a-SiO<sub>2</sub>, reaction Si-O + NH3 → Si-NH2 + H-O of one molecule with one Si-O bond, at one 1.65 Å bond picked for a low transition state and for a low product, with the attacked Si bonded to 4 O, and the leaving O to 2 Si at an angle of 157° to the bond, before the molecule comes by r²SCAN+rVV10 (remark: a learned potential made the glass) → QTAIM charge of the attacked Si center 3.27 e, Bader charge of the leaving oxygen -1.64 e
borosilicate glass with four B to 15 Si (modelled as Si30B8O72), reaction Si-O + HF → Si-F + H-O of one molecule with one Si-O bond, at one 1.62 Å bond picked for a low transition state, with the attacked Si bonded to 4 O, and the leaving O to 2 Si at an angle of 130° to the bond, before the molecule comes by r²SCAN+rVV10 (remark: the glass is a bond-switching model) → QTAIM charge of the attacked Si center 3.26 e, Bader charge of the leaving oxygen -1.64 e
amorphous organosilica (SiCOH) with a quarter of its siloxane linkages replaced by Si-CH<sub>2</sub>-Si (represented by Si<sub>32</sub>C<sub>16</sub>O<sub>48</sub>H<sub>32</sub>), reaction Si-C + HF → Si-F + H-C of one molecule with one Si-C bond, product of attack on Si bonded to 2 O and 2 C, at one 1.85 Å bond chosen for a low-energy TS, the leaving C linked to 2 H and 2 Si with angles of 107°, 108° and 120° to that bond by r²SCAN+rVV10 (remark: the glass is a bond-switching model) → QTAIM charge of the attacked Si center 3.16 e, Bader charge of the leaving carbon -0.72 e, partial charge (Bader) on the molecule's F -0.86 e, Bader charge on the transferred H atom 0.02 e
organosilicate glass (SiCOH) with CH3/Si = 2/3 (Si<sub>27</sub>C<sub>18</sub>O<sub>45</sub>H<sub>54</sub> model), reaction Si-CH3 + H2 → Si-H + CH4 of one molecule with one Si-CH3 bond, product geometry after breaking one typical 1.83 Å bond that joined the target Si (neighbors: 3 O, 1 C) to the leaving C (neighbors: 3 H, 1 Si, angles to this bond 109°, 110° and 113°) by r²SCAN+rVV10 (remark: the glass is a bond-switching model) → QTAIM charge of the attacked Si center 3.12 e, net Bader charge on the reacting molecule's attacking H -0.66 e
hydrogenated amorphous silicon carbonitride (SiCN:H) with 39% H (modelled as Si36N22C28H54), reaction Si-C + H2 → Si-H + H-C of one molecule with one Si-C bond, at one 1.85 Å bond picked as typical, with the attacked Si bonded to 1 H, 1 N and 2 C, and the leaving C to 1 H and 3 Si at angles of 106°, 110° and 116° to the bond, in the product by r²SCAN+rVV10 (remark: the glass is a bond-switching model) → QTAIM charge of the attacked Si center 2.76 e, Bader charge of the leaving carbon -1.38 e, net Bader charge on the reacting molecule's attacking H -0.66 e, Bader charge on the transferred H atom -0.08 e
amorphous SiBCN with 8% H (modelled as Si28B24N54C8H10), reaction Si-N + H2O → Si-OH + H-N of one molecule with one Si-N bond, at one 1.71 Å bond picked as typical, with the attacked Si bonded to 3 N and 1 C, and the leaving N to 1 H and 2 Si at angles of 114° and 128° to the bond, at the transition state by r²SCAN+rVV10 (remark: the glass is a bond-switching model; the attacked bond doesn't fully break) → QTAIM charge of the attacked Si center 3.01 e, Bader charge of the leaving nitrogen -1.87 e, partial charge (Bader) on the molecule's O -1.30 e, Bader charge on the transferred H atom 0.56 e
a-SiCN:H (21 at.% H, Si<sub>46</sub>N<sub>32</sub>C<sub>26</sub>H<sub>28</sub>), reaction Si-H + NH3 → Si-NH2 + H2 of one molecule with one Si-H bond, at one 1.49 Å bond picked as typical, with the attacked Si bonded to 1 H, 1 N and 2 C, and the leaving H to 1 Si, at the transition state by r²SCAN+rVV10 (remark: the glass is a bond-switching model; the highest of 2 saddles; a higher saddle may lie on the way) → QTAIM charge of the attacked Si center 2.78 e, Bader charge of the leaving hydrogen -0.60 e, partial charge (Bader) on the molecule's N -1.46 e, Bader charge on the transferred H atom 0.48 e
a-SiC:H with 42 at.% H (modeled as Si<sub>40</sub>C<sub>44</sub>H<sub>60</sub>), reaction Si-Si + NH3 → Si-NH2 + H-Si of one molecule with one Si-Si bond, at one 2.31 Å bond picked as typical, with the attacked Si bonded to 1 H, 2 C and 1 Si, and the leaving Si to 2 C and 2 Si at angles of 103°, 113° and 114° to the bond, with the molecule beside it, before it reacts by r²SCAN+rVV10 (remark: the glass is a bond-switching model) → QTAIM charge of the attacked Si center 1.93 e, Bader charge of the leaving silicon 1.70 e, partial charge (Bader) on the molecule's N -1.20 e, Bader charge on the transferred H atom 0.39 e
organosilicate glass (SiCOH) with one methyl group to each Si (modelled as Si22C22O33H66), reaction Si-O + HBr → Si-Br + H-O of one molecule with one Si-O bond, at one 1.63 Å bond picked as typical, with the attacked Si bonded to 3 O and 1 C, and the leaving O to 2 Si at an angle of 148° to the bond, before the molecule comes by r²SCAN+rVV10 (remark: the glass is a bond-switching model) → QTAIM charge of the attacked Si center 3.15 e, Bader charge of the leaving oxygen -1.65 e
hydrogenated amorphous silicon, with 10% H (modelled as H12Si108), reaction Si-H + HF → Si-F + H2 of one molecule with one Si-H bond, at one 1.5 Å bond picked for a low product, with the attacked Si bonded to 1 H and 3 Si, and the leaving H to 1 Si, with the molecule beside it, before it reacts by r²SCAN+rVV10 (remark: a learned potential made the glass) → QTAIM charge of the attacked Si center 0.49 e, Bader charge of the leaving hydrogen -0.66 e, partial charge (Bader) on the molecule's F -0.80 e, Bader charge on the transferred H atom 0.71 e
amorphous Si4O5N2, reaction Si-N + NH3 → Si-NH2 + H-N of one molecule with one Si-N bond, at one 1.81 Å bond picked for a low transition state, with the attacked Si bonded to 2 O and 2 N, and the leaving N to 3 Si at angles of 86° and 150° to the bond, with the molecule beside it, before it reacts by r²SCAN+rVV10 (remark: a learned potential made the glass; other bonds change too) → QTAIM charge of the attacked Si center 3.17 e, Bader charge of the leaving nitrogen -2.30 e, partial charge (Bader) on the molecule's N -1.32 e, Bader charge on the transferred H atom 0.46 e
hydrogenated amorphous silicon nitride (SiN:H) with 20% H (modelled as Si44N62H26), reaction Si-H + HF → Si-F + H2 of one molecule with one Si-H bond, at one 1.49 Å bond picked for a low product, with the attacked Si bonded to 1 H and 3 N, and the leaving H to 1 Si, at the transition state by r²SCAN+rVV10 (remark: the glass is a bond-switching model) → QTAIM charge of the attacked Si center 3.03 e, Bader charge of the leaving hydrogen -0.55 e, partial charge (Bader) on the molecule's F -0.76 e, Bader charge on the transferred H atom 0.51 e
organosilicate glass (SiCOH) with CH3/Si = 1/3 (Si<sub>30</sub>C<sub>10</sub>O<sub>55</sub>H<sub>30</sub> model), reaction Si-CH3 + HCl → Si-Cl + CH4 of one molecule with one Si-CH3 bond, precursor complex at one representative site, r(Si–C) = 1.83 Å, first shell of attacked Si: 3 O + 1 C, of leaving C: 3 H + 1 Si, at 109°, 111° and 112° from the C–Si bond by r²SCAN+rVV10 (remark: the glass is a bond-switching model) → QTAIM charge of the attacked Si center 3.16 e, Bader charge of the leaving carbon -0.77 e, partial charge (Bader) on the molecule's Cl -0.42 e, Bader charge on the transferred H atom 0.39 e
amorphous Si<sub>42</sub>C<sub>10</sub>O<sub>64</sub> cell representing H-free SiOC with 9 at.% C, reaction Si-C + H2O → Si-OH + H-C of one molecule with one Si-C bond, at one 1.98 Å bond picked for a low product, with the attacked Si bonded to 3 O and 1 C, and the leaving C to 4 Si at angles of 108°, 108° and 120° to the bond, with the molecule beside it, before it reacts by r²SCAN+rVV10 (remark: the glass is a bond-switching model; other bonds change too) → QTAIM charge of the attacked Si center 3.10 e, Bader charge of the leaving carbon -2.77 e, partial charge (Bader) on the molecule's O -1.32 e, Bader charge on the transferred H atom 0.65 e
amorphous SiOₓ with x = 1.75 (modelled as Si40O70), reaction Si-O + NH3 → Si-NH2 + H-O of one molecule with one Si-O bond, at one 1.63 Å bond picked for a low transition state, with the attacked Si bonded to 4 O, and the leaving O to 2 Si at an angle of 140° to the bond, at the transition state by r²SCAN+rVV10 (remark: the glass is a bond-switching model) → QTAIM charge of the attacked Si center 3.23 e, Bader charge of the leaving oxygen -1.53 e, partial charge (Bader) on the molecule's N -1.54 e, Bader charge on the transferred H atom 0.58 e
a-Si<sub>2</sub>N<sub>2</sub>O, reaction Si-O + H2O → Si-OH + H-O of one molecule with one Si-O bond, product state for one representative 1.61 Å bond, attacked Si coordinated to 3 O and 1 N, leaving O coordinated to 2 Si at 122° to that bond by r²SCAN+rVV10 (remark: a learned potential made the glass; other bonds change too; the attacked bond doesn't fully break) → QTAIM charge of the attacked Si center 3.22 e, Bader charge of the leaving oxygen -1.52 e, partial charge (Bader) on the molecule's O -1.48 e, Bader charge on the transferred H atom 0.64 e
phosphosilicate glass with one P to eight Si (modelled as Si32P4O74), reaction Si-O + HF → Si-F + H-O of one molecule with one Si-O bond, at one 1.62 Å bond picked for a low transition state, with the attacked Si bonded to 4 O, and the leaving O to 2 Si at an angle of 132° to the bond, before the molecule comes by r²SCAN+rVV10 (remark: the glass is a bond-switching model) → QTAIM charge of the attacked Si center 3.27 e, Bader charge of the leaving oxygen -1.62 e
amorphous SiOCN containing 11 atomic percent hydrogen (modeled as Si<sub>40</sub>O<sub>40</sub>N<sub>18</sub>C<sub>10</sub>H<sub>14</sub>), reaction Si-N + H2 → Si-H + H-N of one molecule with one Si-N bond, at one 1.73 Å bond picked as typical, with the attacked Si bonded to 2 O, 1 N and 1 C, and the leaving N to 3 Si at angles of 116° and 118° to the bond, before the molecule comes by r²SCAN+rVV10 (remark: the glass is a bond-switching model) → QTAIM charge of the attacked Si center 3.09 e, Bader charge of the leaving nitrogen -2.32 e
non-crystalline SiO<sub>2</sub> with 1 mol of OH per 6 mol of Si (simulation cell Si<sub>36</sub>O<sub>75</sub>H<sub>6</sub>), reaction Si-O + NH3 → Si-NH2 + H-O of one molecule with one Si-O bond, transition state for one 1.64 Å Si–O bond chosen for a low TS energy, attacked Si bonded to 4 O, leaving O bonded to 2 Si with a bond angle of 120° by r²SCAN+rVV10 (remark: the glass is a bond-switching model) → QTAIM charge of the attacked Si center 3.23 e, Bader charge of the leaving oxygen -1.55 e, partial charge (Bader) on the molecule's N -1.55 e, Bader charge on the transferred H atom 0.58 e
silicon-rich a-SiN:H ([H] = 13 at.%, cell composition Si<sub>52</sub>N<sub>56</sub>H<sub>16</sub>), reaction Si-Si + H2O → Si-OH + H-Si of one molecule with one Si-Si bond, at one 2.37 Å bond picked for a low product, with the attacked Si bonded to 3 N and 1 Si, and the leaving Si to 3 N and 1 Si at angles of 98°, 98° and 117° to the bond, before the molecule comes by r²SCAN+rVV10 (remark: the glass is a bond-switching model) → QTAIM charge of the attacked Si center 2.43 e, Bader charge of the leaving silicon 2.12 e
fluorosilicate glass (SiOF) with 7 atomic percent fluorine (model composition Si<sub>36</sub>F<sub>8</sub>O<sub>68</sub>), reaction Si-F + H2O → Si-OH + HF of one molecule with one Si-F bond, at one 1.58 Å bond picked as typical, with the attacked Si bonded to F at 1.58, O at 1.60, O at 1.62 and O at 1.62 Å, and the leaving F to 1 Si, at the transition state by r²SCAN+rVV10 (remark: the glass is a bond-switching model) → QTAIM charge of the attacked Si center 3.27 e, Bader charge of the leaving fluorine -0.80 e, partial charge (Bader) on the molecule's O -1.40 e, Bader charge on the transferred H atom 0.69 e
a-Si<sub>3</sub>N<sub>4</sub>, reaction Si-N + H2S → Si-SH + H-N of one molecule with one Si-N bond, unreacted molecule adjacent to a 1.82 Å bond picked for a low-energy TS, target Si 4-fold coordinated by N, leaving N 3-fold by Si at 90° and 134° to the bond by r²SCAN+rVV10 (remark: a learned potential made the glass; other bonds change too; the molecule is no longer intact at the start) → QTAIM charge of the attacked Si center 3.04 e, Bader charge of the leaving nitrogen -2.21 e, partial charge (Bader) on the molecule's S -0.10 e, Bader charge on the transferred H atom -0.01 e